Simulation summary

AlNiSc₂ (space group #123) by hybrid DFT (HSE06) => compression modulus 92 GPa
CsRb4I5 (space group Immm) by r2SCAN+D3(BJ)-ATM => electron effective mass 0.35 m_0
Al₃VZr₂ (space group #166), ε = +2.4% along [0001], all other strain components zero by hybrid DFT (HSE06) => total magnetic moment per atom 0.30 μB/atom
MgCd2Bi2 (space group P-3m1) by DFT-PBEsol => compression modulus 43 GPa
ordered Ba₀.₅Ca₀.₅Ag₂Si₂ (space group #65) by DFT (r2SCAN) => mean density of states in a window of roughly ±0.2 eV centred on E_F 0.293 states/eV per atom
yuanjiangite (SnAu), -0.5% strain applied along the [0001] axis by DFT (r2SCAN) => minimum optical phonon frequency ω_min at the Γ point (imaginary modes negative) 48.18 cm⁻¹
Ta₂K₃PO₉ (space group #164) by DFT-PBEsol => atomic volume 11.1 Å³/atom
ordered MoS₀.₅Se₀.₅Te (space group #160), (0001)-plane biaxial strain: -2.4% by DFT (LDA) => computed direct gap E_g,dir 1.170 eV
TlK₂RbBr₄ (space group #10) by DFT-PBEsol => atomic volume 36.4 Å³/atom
Zn₃Pt (space group #25) by DFT (LDA) => atomic volume 13.6 Å³/atom
AlMoB₄ (space group #191) by MACE-MPA-0 (machine-learned potential) => atomic volume 8.7 Å³/atom
SnZnPb₂Se₄ (space group #10) by DFT-PBEsol => atomic volume 25.2 Å³/atom
CdAg₂GeTe₂Se₂ (space group #5), +1.5% biaxial strain in (100), no Poisson relaxation by DFT-PBEsol (remark: without LO-TO splitting) => highest optical phonon frequency at Γ 237 cm⁻¹
PtSn₂HfS₈ (space group #12), (100)-plane biaxial strain: +3% by PET-OMAD-S (machine-learned potential) => E(ε) − E(0) 7.023 meV per atom, mean biaxial stress (tension positive) 1.590 GPa
Sn3S4Se2 (space group C2/m) by r2SCAN+D3(BJ) (remark: doubtful) => hole conductivity effective mass (directional harmonic mean) 0.505 m_0
AuGeAs (space group #156) by r2SCAN+rVV10 => computed bandgap energy 0.00 eV